First-principles data

According to r²SCAN+rVV10, the removal of one surface atom as RuF5(g) on F/RuAl(110) with 23.9 F atoms nm⁻² adsorbed on the originally clean surface (1.00 nm² cell) (remark: not checked against measurements; a rebuilt layer, which a real surface needn't reach; an upper bound; r2SCAN+rVV10's magnetism here may be an artefact) has a removal energy at the easiest site found, with any ligands taken from the surface of 12.35 eV.

According to r²SCAN+rVV10, the reaction Hf(NEtMe)4 → Hf(NEtMe)3* + NEtMe* (Hf(NEtMe)4 = tetrakis(ethylmethylamido)hafnium) at a full inhibitor layer of ethanol (bound by EtOH → C2H5O* + ½ H2; 4.7 per nm²) on clean Cu(111) surface (1.48 nm² cell) (remark: not checked against measurements; a product has no bond to the surface, and might desorb; includes a rearrangement of the surface; the inhibitors move aside, over an unknown barrier) has a reaction energy from the separated reactants to the adsorbed products of -0.91 eV.

At the ωB97M-V//ωB97X-D3(BJ) level, the gas-phase dissociation MoMeCl5⁺ (rearranged) → MoMeCl4⁺ (rearranged) + Cl (remark: not checked against measurements) shows an energy of dissociation at 0 K of 2.39 eV.

At the r²SCAN+rVV10 level, the reaction Mo(NMe2)4 → C8H23MoN4* + H* (by C-H scission; Mo(NMe2)4 = tetrakis(dimethylamido)molybdenum) at a full inhibitor layer of acetylacetone (enol) (bound by Hacac → C5H7O2* + ½ H2; 2.7 per nm²) on clean W(110) surface (1.48 nm² cell) (remark: not checked against measurements; a product has no bond to the surface, and might desorb) shows a reaction energy from the separated reactants to the adsorbed products of -0.21 eV.

At the transition-state theory on r²SCAN+rVV10 level, the reaction O-H* + MoCl5 → O-MoCl4* + HCl at a full inhibitor layer of butylphosphonic acid (bound by BuPO3H2 + OH* → PC4H10O3* + H2O; 5.4 per nm²), less one molecule per cell, on a-Al$_{2}$O$_{3}$ with an OH site density of 7.2 sites/nm² (1.11 nm² cell, gas at 10 Pa) (remark: not checked against measurements; from a constrained structure, not a true saddle; one patch of a glass that a learned potential made; the reference layer relaxed to a lower form; the slab has a lower form; the true top may be higher; with estimated vibrations) shows a lg(A/s⁻¹) for the forward reaction of the adsorbed reactant, T = 400 °C of 13.2 and a log10 of the first-order rate constant for reaction of the adsorbed species, in s⁻¹, at 400 °C of -7.1.

According to HISS, the Mo interstitial ($\mathrm{Mo_{i}}$) in Si (net spin 1 μB at charge +1 and 0 μB at charge 0) (remark: such values missed their lab check) has a 0 K emission peak width (FWHM) for capture of a CBM electron by the +1 charge state of 0.12 eV and a 0 K emission peak width (FWHM) for capture of a VBM hole by the 0 charge state of 0.12 eV.

At the r²SCAN+rVV10 level, a polar o-phase (Pca21) Hf$_{0.5}$Zr$_{0.5}$O$_{2}$ (100) film with 6 layers of metal ions and vacuum on both sides (polar axis c, Hf and Zr in alternate planes, with 2 HF taken up on each face per 26 Å² cell) (remark: not checked against measurements) shows a bulk-normalized polar displacement at the slab center (component along the bulk polarization) of 100 %, an in-plane polar displacement of cations relative to anions at the film centre (magnitude) of 0.288 Å and a cation off-centring towards the positive face, measured relative to the anions at the film centre of 0.006 Å.

At the r2SCAN level, the B–B complex (BMg–BMg) in MgO (charge 0, C2 symmetry, local vibrational mode: the 5th highest of 6) (remark: the structure may be metastable in r2SCAN; may lie within the host's longitudinal optical band) shows a tilt of the oscillation direction away from ⟨110⟩ for one of the two B atoms of the defect complex of 15 deg.